Simulation summary

## SiO2 (amorphous, OH surface density 4.1/nm²), etch step (*O)SiF3 + HF(g) + MeOH(g) → *OH + CH3OH(g) + SiF4(g) (HF breaking the last Si-O back bond, with MeOH as the proton's relay; once the site has reacted with 2 HF), reacting Si initially has nearest neighbors F at 1.56, 1.57 and 1.57 Å and O at 1.60 Å and loses its bond to the one at 1.60 Å, 1.45 nm² cell
r2SCAN+rVV10 results
remark: one patch of a glass that a learned potential made; one site of one small amorphous model; the surface is metastable, as it has a lower form
pre-reaction highest occupied energy level of the slab with respect to vacuum: -8.19 eV
energy of the lowest unoccupied state of the initial slab, referenced to vacuum: -1.76 eV
position of the slab's highest occupied electronic level after the step and loss of any gaseous product (vacuum level set to zero): -7.73 eV
bottom of the slab's unoccupied states relative to vacuum at the end of the step, with any evolved gas removed: -1.67 eV

## sapphire (Al2O3), Hf substitutional on Al complexed with the O vacancy, charge -2, spin 1/2, about C1 symmetry, nucleus: Al with 6 O at 1.79 to 2.00 Å, 3.0 Å from the atom with the most spin
HSE06 results
remark: the isotropic part lacks core polarization
smallest-magnitude principal value of the ²⁷Al hyperfine tensor: 24.6 MHz
²⁷Al principal hyperfine constant A_ii (middle in magnitude): 25.1 MHz
largest-magnitude principal value of the ²⁷Al hyperfine tensor: 27.5 MHz

## V_O with added N near the a-Al2O3/a-InGaZnO4 interface, within non-crystalline InGaZnO4, 6.6 Å from interface no. 2
HSE06 results
remark: one site in one model; its depth differs with its charge; this method missed its lab check
one third of the trace of the 14N hyperfine tensor A, atom with the most spin, charge state +2: 31.0 MHz

## periclase (MgO), Li substitutional on Mg complexed with interstitial H, charge -1, spin 1/2, about C3v symmetry, nucleus: O with 1 H at 1.90 Å and 5 Mg at 1.98 to 2.14 Å, 1.9 Å from the atom with the most spin, mean of 3 alike
PBEsol on HSE06 geometries results
remark: this charge is never the stable one
¹⁷O hyperfine coupling (A_xx + A_yy + A_zz)/3: -104 MHz
A_dip(¹⁷O) (A∥ = A_iso + 2A_dip): -20.9 MHz
nuclear quadrupole coupling constant of ¹⁷O: 0.58 MHz
Voronoi spin population of the atom: 0.131 electrons